Computed values

| Formula | Space group | Functional | Enthalpy of formation [eV/atom] |
|---|---|---|---|
| orthorhombic ZrNiIr | Imma | GGA-PBEsol | -0.7 |